DFT results

formula & space group & system & method & remark & result \\
\hline
ordered Ge₀.₅Si₀.₅O₂ & No. 65 & -1% biaxial strain parallel to (001) & SCAN & - & theoretical minimum direct band gap 3.724 eV \\
Co5Pt3Ni2 & P2/m & - & DFT-LDA & - & density ρ 14.18 g cm⁻³; mean nearest-neighbour (NN) spacing 2.441 Å; cell parameter a 6.205 Å; unit-cell parameter b 2.585 Å; length of lattice vector c 7.541 Å; lattice angle β of the conventional cell 105.1 deg \\
ZrN & P63/mmc & -1% uniaxial strain along [0001] & GGA-PBEsol & - & DOS within ~0.2 eV of EF 0.351 states/eV per atom; mean Fermi speed 4.670 10⁵ m/s; strain energy 2.109 meV atom⁻¹; axial stress under uniaxial loading (tensile positive) -5.343 GPa \\
WVSe₄ (tungsten vanadium selenide) & No. 187 & under uniaxial strain of -1.5% in the [1-100] direction & vdW-DF-cx & - & magnetic moment per atom 0.14 Bohr magnetons per atom \\
ordered Ta₀.₅Nb₀.₅N & No. 187 & +1% biaxial strain parallel to (11-20) & GGA-PBE & without LO-TO splitting & top zone-centre optical mode 621 1/cm \\
La₂TiBiO₆ (lanthanum titanium bismuth oxide) & No. 146 & at a pressure of 2 GPa & PBE+U & - & magnetic moment per atom 0.10 Bohr magnetons per atom \\
NaEuTl₂ intermetallic & No. 123 & - & SevenNet-l3i5 (machine-learned potential) & - & bulk modulus 23 GPa \\
ordered Cd₀.₅Zn₀.₅O & No. 160 & - & SevenNet-0 (machine-learned potential) & - & atomic volume 14.6 Å^3/atom \\